When the Va_O⁰ defect (6-fold site) in Rb2Hf2O5 in P4/mmm (pure-element reservoirs, 36-atom supercell) is calculated with AM05 (remark: doubtful: it includes the strain energy of another functional's geometry), the formation enthalpy is 6.5 eV.